interstitial oxygen near the interfaces of a HfO₂/SiO₂ bilayer dielectric on Si(001), 0.8 Å into the Si from interface 1, the upper (001) face of Si against SiO₂, bonded to 2 Si at charge 0, bonded to 2 Si at charge -2
functional: TASK
remark: one site in one model; the defect moves or rebonds away from this site; not converged with the cell's size; its depth differs with its charge; the same calculation in HSE06 missed its lab check
thermodynamic transition level ε(0/-2) relative to the Si valence band maximum: 0.87 eV

bare Rh(111), O atom (bonded to C; O-C 1.15 Å; one of 2 alike) of intact adsorbed dicobalt hexacarbonyl tert-butylacetylene, coverage 1.01 per nm²
functional: r²SCAN on r²SCAN+rVV10 geometries
remark: partly dissociated, with a bond stretched by over 18%; at best metastable, as a reacted form is lower
atoms-in-molecules (AIM) charge on O in the ground state: -1.12 e
highest minus lowest initial-state O 1s core-level shift (CLS) among like atoms: 0.30 eV

(100)-oriented orthorhombic Hf₀.₅Zr₀.₅O₂ on amorphous SiO₂, Hf atom (bonded to 7 O at 2.02 to 2.50 Å and 1 Cl at 2.52 Å; bonded to the added Cl; 0.7 Å into the orthorhombic Hf0.5Zr0.5O2 from the interface) at an O vacancy with added Cl (charge +1; 0.6 Å into the orthorhombic Hf0.5Zr0.5O2 from the interface) in a stack
functional: r²SCAN ΔSCF on HSE06 geometries
remark: atoms' shifts narrowly missed their lab check; one small model of the interface; the alloy is an ordered stand-in; the frozen core made Hf's shifts 21% too large in test molecules
defect-induced shift in the Hf 4f binding energy of the same atom: 0.61 eV

thermal ALD of W on W(110) from WOCl4, then CH3CH(CH3)OH, doses: 10 Pa for 2 s then 100 Pa for 10 s, with 5 s purges
functional: a mean-field microkinetic model on r²SCAN+rVV10//rev-vdW-DF2 (worse than guessing on published processes)
remark: this model missed its lab check; no growth of W, with solid WCl2 favoured; that may be false, as this functional puts deposition too far uphill
net W deposition per ALD cycle at 300 °C: 0.00 atoms/nm²

aniline adsorbed on clean Cu(110), molecular adsorbate, areal density 0.93 nm⁻²
functional: r²SCAN+rVV10
shortest bond from adsorbate C to surface Cu: 2.23 Å
shortest bond from adsorbate N to surface Cu: 2.12 Å
maximum change in C–C bond length upon adsorption: 0.028 Å
largest Δr(C–N) upon adsorption: 0.022 Å

substrate-free ZrO₂ film with a thickness of 6 cation layers, cut parallel to the (111) plane of the polar Pca21 crystal, polar axis c, with 1 × (OH⁻ added on the positive face and H⁺ added on the negative face), doped with 2 N for O and 1 O vacancy per 46 Å² cell, dopants in the middle layers
functional: LDA on r²SCAN+rVV10 geometries
remark: not checked against measurements; the doped film is only metastable; sensitive to the arrangement of H; its sign can depend on which middle layer the dopants took
change in E_vac(positive polar face) − E_vac(negative polar face) due to doping: 0.17 eV

the reaction Ir(cod)(Cp)* → Ir(Cp)* + cod* on Ir(211), cod: 1,5-cyclooctadiene
functional: r²SCAN+rVV10//rev-vdW-DF2
remark: the same calculation in rev-vdW-DF2 missed its lab check; the barrier may be far too high, as the path may not begin at the reactant's lowest pose; only an estimate, as no saddle converged
transition-state energy relative to the gas-phase reactant: 0.42 eV

rutile TiO2 (P42/mnm), Os on Ti's site, net spin 3 μB at charge +1 and 2 μB at charge 0
functional: DD-r²SCAN + one-dimensional multiphonon theory with HSE06 coupling
remark: the carrier changes its orbital on the way; depends on the cell's size; from an extrapolated curve; other routes probably dominate; such values missed their lab check badly, and real capture can be far faster
direct MPE electron capture cross section at 300 K (initial charge +1): 3.7e-15 cm²

α-cristobalite SiO2(101) with 4.9 single silanols per nm², band of the Si-O stretch of OH bonded to Si (mixed with the bend of OH bonded to Si; motion of the slab's own bonds; 6 modes per cell) at the reacting site before the step O-H* + SiMe3(NEt2) → O-SiMe2(NEt2)* + CH4, 1.6 nm² cell
functional: DFT-PBEsol
remark: not checked against measurements; rough, from few k-points
IR band intensity per simulation cell (sum over both field directions parallel to the surface): 740 km/mol

P lattice diffusion in bcc Mo
functional: DFT-r2SCAN
remark: this method missed its lab check
energy of substitutional P relative to the lowest-energy P configuration there: 0.00 eV
energy of the P_Mo–v_Mo pair above the most favourable P configuration there: 2.67 eV
ΔE of the P interstitial or interstitialcy vs. the most stable P configuration there: 3.84 eV

beta-Ga2O3 (C2/m), Cl on O's site next to Zn on Ga's site, in its lowest form at each charge
functional: DD-r²SCAN
remark: not checked against measurements
relaxation volume in charge state 0: 10.8 Å^3
slope of the defect formation energy versus biaxial strain in the (001) plane (tensile positive) for charge state 0: -161 meV/%
dE_f/dε (uniaxial stress ∥ [100], tensile ε > 0, q = 0): -22 meV/%

additional O atom in a-Ni₅₀Zr₅₀, averaged over structural models
functional: DFT-r2SCAN
remark: not checked against measurements; a learned potential made the glass
zero-point correction to the activation energy of permeation (from triplet O2 gas): 0.00 eV

gaseous Co(MeCp)(chd)⁻, anion of: (1,3-cyclohexadiene)(methylcyclopentadienyl)cobalt
functional: ωB97M-V//ωB97X-D3(BJ)
ground-state multiplicity: 2

β-Si₃N₄ (P6₃/m), Znᵢ defect, neutral charge state, isotropic average
functional: HSE06 (partly with r²SCAN force constants) + T-matrix and Boltzmann transport
remark: the same calculation in r2SCAN missed its lab check; this method makes the pure crystal's conductivity far too high; rough, as an atom is too loosely held to be harmonic
lattice thermal conductivity (LTC) with 1 × 10^17 defects/cm^3 at T = 300 K: 204 W/m·K
phononic thermal conductivity at 300 K with 1 × 10¹⁸ defects per cubic centimeter: 202 W/m·K
κ_L at 300 K with 1 × 10¹⁹ defects/cm³: 184 W/m·K
lattice heat conductivity for 1 × 10²⁰ defects per cubic centimetre at 300 K: 117 W/m·K
κ_ph (T = 300 K, n_def = 1 × 10²¹ cm⁻³): 45.0 W/m·K

fluorinated monoclinic HfO2(-111), with 18.3 F per nm², one impact of a neutral 5 eV Cl atom, incident along the normal, aimed at a point 0.1 Å from the highest Hf atom, on a line that passes 0.54 Å from F 1.8 Å above the top and 0.10 Å from Hf at the top, slab at 0 K, depths below the host's highest atom, negative above it
functional: r²SCAN molecular dynamics
remark: the total energy wasn't well conserved; one trajectory, not a mean
kinetic energy (KE) of the substrate atoms at a simulation time of 609.6 fs: 1.17 eV

amorphous multicomponent oxide with In, Ga and Zn cations in a mole ratio of 3:2:1, O atom (bonded to 1 In and 2 Ga; 3.49 Å from the defect) at interstitial H (charge -1; as H on metal; nearest metals Zn at 1.8 Å, In at 1.8 Å, In at 2.7 Å, Zn at 3.3 Å and Zn at 3.3 Å)
functional: HSE06 on r²SCAN geometries
remark: such values missed their lab check; a learned potential made the glass; usually not the lowest form at this charge
¹⁷O quadrupolar coupling constant C_Q: 5.77 MHz

θ-Al2O3 (C2/m), Hf on Al's site next to interstitial H, charge +1, spin 1/2, on the Al site with 6 O at a mean 1.93 Å, about Cs symmetry, nucleus: O with 4 Al at 1.79 to 2.00 Å, 2.48 Å from the atom with the most spin, mean of 2 alike
functional: PBEsol on HSE06 geometries
remark: this charge is never the stable one
isotropic ¹⁷O HFCC: -12.7 MHz
electron–nuclear dipolar coupling constant T for ¹⁷O (A∥ = A_iso + 2T): -1.44 MHz
¹⁷O quadrupole coupling constant: -0.85 MHz
net spin within the atom's Voronoi cell: 0.010 electrons

Si–O bond-breaking reaction of the HF₂⁻ anion with the aluminum silicate cluster SiF₃-OAl(OH)₂(H₂O) in water, 3 additional explicit H₂O, etchant at 1 mol L⁻¹, associative reaction path
functional: ωB97M-V/C-PCM//B3LYP-D4
remark: this method missed its lab check; the change with temperature is unreliable; another path, with a much lower barrier, may be taken instead; the metal has fewer neighbors than in many solids, so may react far more easily than its film; the metal may hold too few waters; forms with a further bridge, which can be much lower, were left out
log10 of the reaction rate per bond in 1/s from the Eyring equation at 80 °C with 1 M etchant: 6.2

amorphous multicomponent oxide with In, Ga and Zn cations in a mole ratio of 2:1:2, O atom (bonded to 1 In, 1 Ga and 1 Zn; 3.33 Å from the defect) at an O vacancy (charge 0; the missing O was bonded to 1 In and 3 Zn; nearest metals Zn at 1.5 Å, In at 1.9 Å, Zn at 2.3 Å, Zn at 2.5 Å and Zn at 3.7 Å)
functional: HSE06 on r²SCAN geometries
remark: such values missed their lab check; a learned potential made the glass
¹⁷O quadrupolar coupling constant C_Q: 5.38 MHz

HF-induced Si–Si bond scission in the silicon model cluster Si(OH)₃–SiH₂SiH₃ in the aqueous phase, 3 additional explicit H₂O, etchant at 1 mol L⁻¹, associative reaction path
functional: ωB97M-V/SMD//B3LYP-D4
remark: this method missed its lab check
electronic energy of the post-reaction complex with respect to the separated reactants: -166.2 kJ mol⁻¹

zircon-type HfSiO₄, Vac_O-P_Si complex, charge -3, atom: O with 1 P at 1.71 Å and 2 Hf at 2.14 to 2.31 Å, 1.5 Å from the defect
functional: r²SCAN ΔSCF
remark: such values missed their lab check
change in oxygen 1s binding energy from its perfect-crystal value: -1.43 eV
initial-state term of ΔE_B(O 1s) (defective minus perfect crystal): -0.80 eV
screening contribution to the O 1s binding-energy shift with respect to the pristine crystal: -0.63 eV

the reaction CH3CH(CH3)CH3* → CH3CH(CH2)CH3* + H* on Al/Cu-terminated θ-CuAl2(101)
functional: RPBE//rev-vdW-DF2
transition-state energy relative to the gas-phase reactant: 1.96 eV

amorphous multicomponent oxide with In, Ga and Zn cations in a mole ratio of 1:3:2, In atom (bonded to 5 O; 2.63 Å from the defect) at interstitial H (charge +1; as a hydroxyl; nearest metals Ga at 2.4 Å, In at 2.6 Å, Ga at 2.7 Å, Zn at 2.9 Å and Ga at 3.2 Å)
functional: DFT-r2SCAN
remark: not checked against measurements; a learned potential made the glass; without the cell's charged background, about 0.2 eV higher per unit of positive charge; with the core hole its sign may differ
In 1s binding energy shift in the initial-state approximation, relative to the In mean in the pristine film: 0.14 eV
initial-state In 1s core-level shift (CLS) from the same atom's binding energy in the pristine structure: 0.17 eV

O interstitial near the amorphous HfO₂/amorphous In₃GaZn₂O₈ interface, 5.1 Å from interface 1 in a-HfO₂, coordinated by 3 Hf and 1 O in the +2 charge state and by 3 Hf in the -2 charge state
functional: DFT-HSE06
remark: one site in one model; the defect moves or rebonds away from this site; a charge may be bound only by the small cell
net magnetic moment (spin only) in charge state +1: 1 Bohr magnetons
d(O–Hf), shortest bond of the O atom, q = +1: 2.145 Å
intrinsic atomic orbital charge, O atom, q = +1: -0.65 e
largest atomic Hirshfeld spin population, on O, charge state +1: 0.45 Bohr magnetons

amorphous InZnO_x (In/Zn = 2/1), O atom (bonded to 1 In and 3 Zn; to 1 In and 2 Zn without the defect; 3.21 Å from the defect) at two interstitial H from a split H2 (charge 0; as one H on metal and a hydroxyl; the metals nearest to either H are Zn at 1.6 Å, Zn at 1.7 Å, In at 2.6 Å, Zn at 2.6 Å and In at 2.6 Å)
functional: HSE06 on r²SCAN geometries
remark: such values missed their lab check; a learned potential made the glass; the sign means little, as η is near 1
¹⁷O quadrupolar coupling constant C_Q: 2.17 MHz

amorphous multicomponent oxide with In, Ga and Zn cations in a mole ratio of 2:1:1, O atom (bonded to 2 In, 1 Ga and 1 Zn; 2.78 Å from the defect) at an O vacancy with one H 3.7 Å away (charge -1; as H on metal; the missing O was bonded to 1 In, 1 Ga and 1 Zn; the metals nearest to the vacant site are In at 2.2 Å, In at 2.6 Å, Ga at 3.3 Å, Zn at 3.6 Å and Ga at 3.8 Å)
functional: DFT-r2SCAN
remark: not checked against measurements; a learned potential made the glass; it may ionize in a larger cell; metals trap two of the electrons, and in HSE06 such forms are almost never as stable as charge +1; includes a lasting rearrangement of the glass; without the cell's charged background, about 0.2 eV higher per unit of positive charge; with the core hole its sign may differ
O 1s binding energy shift in the initial-state approximation, relative to the O mean in the pristine film: -0.17 eV
initial-state O 1s core-level shift (CLS) from the same atom's binding energy in the pristine structure: 0.11 eV

amorphous multicomponent oxide with In, Ga and Zn cations in a mole ratio of 1:4:1, O atom (bonded to 1 In and 2 Ga; 2.57 Å from the defect) at an O vacancy holding two H (charge +2; as one H on metal and a hydroxyl; the missing O was bonded to 3 Ga; nearest metals Ga at 1.5 Å, Zn at 2.9 Å, Ga at 3.0 Å, Ga at 3.0 Å and Ga at 3.0 Å)
functional: DFT-r2SCAN
remark: such values missed their lab check; a learned potential made the glass; includes a lasting rearrangement of the glass
¹⁷O quadrupolar coupling constant C_Q: 5.45 MHz
asymmetry η_Q of the quadrupole coupling tensor: 0.22

B3 AlP, Cr_Al defect, defect charge +1, spin moment 2 μ_B, concentration 1·10²⁰ cm⁻³, neglecting scattering by free electrons and holes
functional: HSE06 (partly with r²SCAN force constants) + T-matrix and Boltzmann transport
remark: the same calculation in r2SCAN missed its lab check on dopants that give free carriers; leaves out scattering by the defect's spin or reorientation
⟨τ_ph-def⁻¹⟩ at 1 THz (mass difference only): 0.031 ns⁻¹
⟨τ_ph-def⁻¹⟩ at 1.5 THz (mass difference only): 0.19 ns⁻¹
⟨τ_ph-def⁻¹⟩ at 2 THz (mass difference only): 0.79 ns⁻¹
⟨τ_ph-def⁻¹⟩ at 3 THz (mass difference only): 12 ns⁻¹
⟨τ_ph-def⁻¹⟩ at 4 THz (mass difference only): 37 ns⁻¹
⟨τ_ph-def⁻¹⟩ at 6 THz (mass difference only): 22 ns⁻¹

Pca2₁ Hf₀.₅Zr₀.₅O₂ with 3.12% Sr on cation sites, compensated by vacancies on 1.56% of O sites, (001) film, ε_xx = ε_yy = +2%, single SQS cell (Zr₁₆Hf₁₅SrO₆₃)
functional: r²SCAN+rVV10
mean bond length around Sr: 2.461 Å

InP (F-43m), P vacancy at the P core of the perfect 60° dislocation, Burgers vector 1/2⟨110⟩, line along ⟨110⟩, glide plane (111), core structure: glide set, with a 5/7 ring and a single period, one defect per 16.7 Å of line
functional: DFT-r2SCAN
remark: this method missed its lab check in Si; includes the potential of a charged line, which depends on the cell
dislocation binding energy of the defect with charge +1, positive if attractive: 2.11 eV
dislocation binding energy of the defect with charge -1, positive if attractive: 2.01 eV

AlAs, Vac_As-C_As complex, charge +2, Cs symmetry, local vibrational mode: the 6th highest of 8, in a phonon gap
functional: DFT-r2SCAN
remark: its lab check passed, but had no case like this; the structure may be metastable in r2SCAN
vibrational frequency in the harmonic approximation: 268 cm⁻¹
harmonic LVM frequency (defect carbon as ¹³C instead of ¹²C): 267 cm⁻¹

zinc-blende BAs, Taᵢ defect, net charge +1 e
functional: PBEsol (partly with r²SCAN force constants) + T-matrix
remark: not checked against measurements; from a small supercell, whose images affect the defect strongly
lowest frequency of resonant phonon scattering, identified from phase shifts, sharp or broad: 2.8 THz